Calculated properties

| Compound | System | Method | Remark | Result |
|---|---|---|---|---|
| extra Co atom in methyl-doped organosilicate glass (SiCOH) at one CH3 to three Si | net charge 0, mean of the cells | r2SCAN meta-GGA | the glass is a bond-switching model | Bader charge of Co at the start of migration 0.84 e; total magnetic moment in the initial state of migration 3 μ_B; nearest-neighbor distance of Co in the initial state of migration 1.74 Å; network deformation energy of the glass in the initial configuration of the diffusion hop 5.51 eV |
| extra Co atom in amorphous SiO2 with one OH group per six Si | for q = 0, averaged over cells with only the lowest-energy site of each counted | r2SCAN meta-GGA | the glass is a bond-switching model | net Bader charge of Co 1.26 e; total magnetic moment 3 μ_B |